Computed values

Q: What does MACE-MPA-0 (machine-learned potential) give for Fe5Co2Pt in I-4m2 (remark: without LO-TO splitting)?
A: The highest-frequency Γ mode without LO–TO splitting is 264 cm^-1.

Task: estimate the AK13 result for CrGaB2O6 in R-3 (+1.5% uniaxial strain along [0001]).
Answer: magnetization M 0.30 Bohr magnetons per atom

Task: estimate the DFT-r2SCAN result for W3Ag2Ni in P4/mmm (at the lattice parameters of W3Ir2Ni).
Answer: ⟨dNN⟩ 2.640 Å and average distance from the Ag site to its 12 nearest neighbors 2.788 Å

Q: What does vdW-DF3-opt2 give for C6H14AgN4O12 in P-1 ((001) plane strained biaxially by +2%) (remark: doubtful: the average over energy may be far from the value at the Fermi level itself, and can even change the other way)?
A: The electronic DOS in a window of about ±0.4 eV centered on the Fermi energy is 0.096 states/eV per atom.

Q: What does PET-OMat-S+D3(BJ) (machine-learned potential) give for BiGaCl6 in R-3?
A: The softest optical mode frequency at q = 0 (negative if unstable) is 62.16 cm^-1.

Q: What does SevenNet-l3i5 (machine-learned potential) give for Mn3N in P6322 ((10-10) plane strained biaxially by +0.8%)?
A: The elastic strain energy is 1.262 meV atom⁻¹ and the average in-plane normal stress (+ tensile, − compressive) is 2.403 GPa.

Q: What does DFT-r2SCAN give for Y3Sc3RhPbSi in P-6 ((0001) plane strained biaxially by -1.2%)?
A: The cell volume per atom is 23.8 Å³/atom.

Q: What does DFT-PBEsol give for ordered SnS0.2Te0.8 in Imm2 (at 6 GPa)?
A: The cell length a is 4.234 Å, the lattice parameter b is 29.87 Å, the unit cell dimension c is 4.246 Å, the ρ_calc is 7.025 g/cm^3, the ⟨dNN⟩ is 2.908 Å and the shortest S–neighbor distance in the first coordination shell is 2.734 Å.